Simulation summary

* reaction Ru(C6H6)(chd)* → Ru(C6H6)* + chd* on Al/Ru-terminated RuAl(110), chd: 1,3-cyclohexadiene: RPBE//rev-vdW-DF2 (remark: the path may rise further; only an estimate, as no saddle converged) transition-state energy relative to the gas-phase reactant 2.35 eV
* CuAu-type In₀.₅Ga₀.₅As, Ga-site Pd, spin magnetic moments of 1 and 0 μB in charge states 0 and -1, respectively: DD-r2SCAN (remark: such values missed their lab check) emission bandwidth at 0 K for hole capture by a center of charge -1 0.09 eV